Computed values

[HSE06+D3(BJ)//r²SCAN+rVV10] a 4-atom Pd cluster on bare monoclinic HfO2(-111), unreacted with the surface (remark: the same calculation in r2SCAN+rVV10 missed its lab check): energy of the heaped or upright form less the flat-lying form = -0.37 eV
[r²SCAN+rVV10] Ir_2/MgO(100) (clean surface), non-reacted adsorption configuration (remark: this method missed its lab check): energy of the heaped or upright form less the flat-lying form = 0.11 eV
[r²SCAN+rVV10] cluster of 5 Mo atoms on a single layer of 1T-HfS2, non-reacted adsorption configuration (remark: this method missed its lab check; rests on an intact structure that is metastable against reacting with the surface; the flat form isn't level): energy of the heaped or upright form less the flat-lying form = -0.07 eV
[PBEsol] a 6-atom Mo cluster on a free monolayer of MoS2, with one top S in 16 missing, unreacted with the surface (remark: the same calculation in r2SCAN+rVV10 missed its lab check; the flat form isn't level): energy of the heaped or upright form less the flat-lying form = -0.98 eV
[PBEsol] Sn_3 cluster on monolayer WSe2, non-reacted adsorption configuration (remark: the same calculation in r2SCAN+rVV10 missed its lab check): energy of the heaped or upright form less the flat-lying form = 0.04 eV
[rev-vdW-DF2] 4-atom Cu cluster on H-passivated Si(111) with one H per surface Si atom, non-reacted adsorption configuration (remark: the same calculation in r2SCAN+rVV10 missed its lab check; rests on an intact structure that is metastable against reacting with the surface): energy of the heaped or upright form less the flat-lying form = 0.23 eV
[PBEsol] a 5-atom Pt cluster on bare β-Si3N4(0001), unreacted with the surface (remark: the same calculation in r2SCAN+rVV10 missed its lab check; the surface is metastable, as it has a lower form): energy of the heaped or upright form less the flat-lying form = 0.87 eV
[PBEsol] Ru_n (n = 6) on bare rutile-phase TiO2(110), non-reacted adsorption configuration (remark: the same calculation in r2SCAN+rVV10 missed its lab check; depends on the slab's thickness; the flat form isn't level): energy of the heaped or upright form less the flat-lying form = -2.46 eV
[r²SCAN+rVV10] Au2 cluster on Ir(111), non-reacted adsorption configuration (remark: this method missed its lab check): energy of the heaped or upright form less the flat-lying form = 1.57 eV
[PBEsol] Mn_6/GaN(10-10) (clean surface), non-reacted adsorption configuration (remark: the same calculation in r2SCAN+rVV10 missed its lab check; a larger cell may hold a lower, longer shape; the flat form isn't level): energy of the heaped or upright form less the flat-lying form = 0.34 eV
[rev-vdW-DF2] adsorbed magnesium cluster of 6 atoms on clean α-Al2O3(0001), non-reacted adsorption configuration (remark: the same calculation in r2SCAN+rVV10 missed its lab check; the flat form isn't level): energy of the heaped or upright form less the flat-lying form = 0.84 eV
[r²SCAN+rVV10] Cu_5/θ-TaN(0001)-Ta (clean surface, Ta-terminated), non-reacted adsorption configuration (remark: this method missed its lab check; a larger cell may hold a lower, longer shape; the program warned about an electronic state; the slab's magnetism may be an artefact): energy of the heaped or upright form less the flat-lying form = 1.50 eV
[RPBE] Pt5 cluster on Ru(0001), non-reacted adsorption configuration (remark: the same calculation in r2SCAN+rVV10 missed its lab check; a larger cell may hold a lower, longer shape): energy of the heaped or upright form less the flat-lying form = 1.04 eV
[PBEsol] Ni_6 cluster on monolayer MoSe2, non-reacted adsorption configuration (remark: the same calculation in r2SCAN+rVV10 missed its lab check; the flat form isn't level): energy of the heaped or upright form less the flat-lying form = -0.39 eV
[RPBE] a 5-atom Cu cluster on bare WC(0001), ending in W, unreacted with the surface (remark: the same calculation in r2SCAN+rVV10 missed its lab check): energy of the heaped or upright form less the flat-lying form = 0.75 eV
[r²SCAN+rVV10] a 6-atom Mn cluster on bare TiN(100), unreacted with the surface (remark: this method missed its lab check): energy of the heaped or upright form less the flat-lying form = 0.14 eV
[PBEsol] Sb_4 on the α-cristobalite SiO2(101) surface, surface F concentration 4.9 nm⁻², non-reacted adsorption configuration (remark: the same calculation in r2SCAN+rVV10 missed its lab check; the flat form isn't level): energy of the heaped or upright form less the flat-lying form = -1.98 eV
[PBEsol] Sb4 cluster on Mo(110), non-reacted adsorption configuration (remark: the same calculation in r2SCAN+rVV10 missed its lab check; a much lower form may have been missed): energy of the heaped or upright form less the flat-lying form = 4.54 eV
[rev-vdW-DF2] a 4-atom Ir cluster on monolayer WS2, unreacted with the surface (remark: the same calculation in r2SCAN+rVV10 missed its lab check): energy of the heaped or upright form less the flat-lying form = -0.86 eV
[RPBE] a 6-atom Ni cluster on Co(0001), unreacted with the surface (remark: the same calculation in r2SCAN+rVV10 missed its lab check): energy of the heaped or upright form less the flat-lying form = 1.03 eV
[PBEsol] W5 cluster on Ag(111), non-reacted adsorption configuration (remark: the same calculation in r2SCAN+rVV10 missed its lab check; rests on an intact structure that is metastable against reacting with the surface): energy of the heaped or upright form less the flat-lying form = -1.41 eV
[HSE06+D3(BJ)//r²SCAN+rVV10] a 6-atom Ir cluster on bare AlN(10-10), unreacted with the surface (remark: the same calculation in r2SCAN+rVV10 missed its lab check; a larger cell may hold a lower, longer shape; the flat form isn't level): energy of the heaped or upright form less the flat-lying form = 0.52 eV
[rev-vdW-DF2] Al_5 on unpassivated Ge(100) p(2×2) (buckled-dimer reconstruction), non-reacted adsorption configuration (remark: the same calculation in r2SCAN+rVV10 missed its lab check; a much lower form may have been missed; rests on an intact structure that is metastable against reacting with the surface; the flat form isn't level): energy of the heaped or upright form less the flat-lying form = 1.25 eV
[rev-vdW-DF2] a 6-atom Ag cluster on bare GaAs(110), unreacted with the surface (remark: the same calculation in r2SCAN+rVV10 missed its lab check; a larger cell may hold a lower, longer shape; the flat form isn't level): energy of the heaped or upright form less the flat-lying form = 0.31 eV